crystal  case  functional  remark  Zn 1s binding energy shift without final-state effects, relative to the Zn average in the defect-free film [eV]  change in the atom's initial-state Zn 1s binding energy on introducing the defect [eV]
amorphous GaZnO_x (Ga/Zn = 1/5)  Zn atom (neighbours O at 1.95, 2.05, 2.12 and 2.42 Å; H at 1.74 Å; nearest metal Ga at 2.96 Å; 1.74 Å from the defect) at an O vacancy with one H 2.3 Å away (charge -1; as H on metal; the missing O was bonded to 2 Ga and 1 Zn; the metals nearest to the vacant site are Ga at 1.6 Å, Ga at 1.8 Å, Zn at 2.5 Å, Zn at 2.9 Å and Zn at 3.3 Å)  r2SCAN meta-GGA  not checked against measurements; a learned potential made the glass; metals trap two of the electrons, and in HSE06 such forms are almost never as stable as charge +1; without the cell's charged background, about 0.2 eV higher per unit of positive charge; with the core hole its sign may differ  0.24  -0.44